Crystal	Space group	Theory	Remark	Density of states within about 0.2 eV of the Fermi energy [states/eV per atom]	Spin polarization ratio near the Fermi energy [%]	Largest atomic spin magnetic moment [μB]
V2Mn3Al	Cmmm	DFT (r2SCAN)	doubtful	0.341	58.29	3.145